Simulation summary

We ran r2SCAN with the RPA's correction on the neutral O vacancy (VO) in calcite-type GaBO3 and found that its energy of a vacancy of O with the RPA's correction is 6.48 eV.

We ran r²SCAN on a Hf3Rh4Si4(121) slab (space group Immm) and found that its adsorption energy of H2O by r2SCAN is -1.09 eV, its adsorption energy of NH3 by r2SCAN is -1.32 eV and its adsorption energy of H2O less that of NH3 by r2SCAN is 0.238 eV.